First-principles data

| Formula | Symmetry | Case | Theory | Remark | Work function φ [eV] |
|---|---|---|---|---|---|
| V2CSi | R-3m | (11-20) surface, 4.3 Å film | PBEsol | - | 4.0 |
| (001)-oriented TiNbN2 surface | I41/amd | 6.4 Å thick film | optB88-vdW | doubtful | 3.2 |
| (11-20)-oriented PbSiGe2 surface | R3m | 8.3 Å thick film | PBEsol | - | 4.6 |
| NbSiC2 | - | (11-20) film, about 8 Å thick | r2SCAN | - | 4.0 |